Within DFT (r2SCAN), K₂Ca₄Si₈O₂₁ in No. 2 is found to have a bulk modulus K of 72 GPa.